HSE06 at r²SCAN's lattice run on diamond cubic elemental silicon (space group Fd-3m), complex formed by substitutional carbon and a nickel interstitial defect (C_Si–Ni_i), charge 0, Cs symmetry (remark: further local modes may be missing) finished: ⟨d(C–Si)⟩ (defect C, 4 neighbors, 64-site cell, 1 k-point) = 2.011 Å